{"formula": "pre-reaction complex of the gas-phase protolysis Ir(NH₂)F₅ + NH₃ → Ir(NH₂)₂F₄ + HF", "case": "quartet electronic state", "xc": "ωB97X-D3(BJ)", "H-F bond distance (bond that forms during the reaction) [Å]": 1.74, "Mayer bond order of the H–F bond formed in the reaction": 0.08}
{"formula": "the reactant complex of the gas-phase protolysis PtH2F4 + H2 → PtH3F3 + HF", "case": "singlet", "xc": "ωB97X-D3(BJ)", "H-F bond distance (bond that forms during the reaction) [Å]": 2.90, "Mayer bond order of the H–F bond formed in the reaction": 0.00}
{"formula": "the product complex of the gas-phase protolysis RhF6 + (CH3)3CNH2 → Rh((CH3)3CNH)F5 + HF", "case": "quartet", "xc": "ωB97X-D3(BJ)", "H-F bond distance (bond that forms during the reaction) [Å]": 0.96, "Mayer bond order of the H–F bond formed in the reaction": 0.88}
{"formula": "protolytic elimination of HF from IrF₆ + PH₃ to form Ir(PH₂)F₅ in the gas phase", "xc": "ωB97X-D3(BJ)", "H-F bond length in the second product (bond formed by the reaction) [Å]": 0.93, "Mayer's bond order for the new hydrogen-fluorine bond in the second-listed product": 0.97}
{"formula": "the product complex of the gas-phase protolysis PtH3F3 + H2 → PtH4F2 + HF", "case": "triplet", "xc": "ωB97X-D3(BJ)", "H-F bond distance (bond that forms during the reaction) [Å]": 0.95, "Mayer bond order of the H–F bond formed in the reaction": 0.91}
{"formula": "gas-phase product complex Rh(CH₃C(O)O)F₅·HF from the protonolysis RhF₆ + CH₃C(O)OH", "case": "quartet electronic state", "xc": "ωB97X-D3(BJ)", "H-F bond distance (bond that forms during the reaction) [Å]": 0.95, "Mayer bond order of the H–F bond formed in the reaction": 0.89}